Mg2Pt4Cu3 (C2/m) by r2SCAN -> nearest neighbours (Cu–Cu) 2.52 Å, nearest neighbours (Pt–Cu) 2.64 Å, nearest neighbours (Mg–Pt) 2.69 Å
Fe8Co2Ga (C2/m) by r2SCAN -> bulk modulus 175 GPa